First-principles data

Q³ α-cristobalite SiO2(101) surface (4.9 SiOH nm⁻²), band of the scissor of SiH2 bonded to I and O (one mode per cell) at the reacting site after the step O-H* + SiH2I2 → O-SiH2I* + HI, 1.6 nm² cell; GGA-PBEsol (remark: not checked against measurements; the product may have lower forms; rough, from few k-points); infrared band strength per cell, summed over the two in-plane axes: 74 km/mol
clean Si(111)-2×2 with adatoms, band of the umbrella of SiH3 bonded to Si (one mode per cell) at the reacting site after the step Si2H6(g) → Si2H5* + H* (at an adatom and the nearest rest atom (bare Si and bare Si)), 1.5 nm² cell; GGA-PBEsol (remark: not checked against measurements; the product may have lower forms); absolute IR intensity A per cell (E-field perpendicular to the surface): 15 km/mol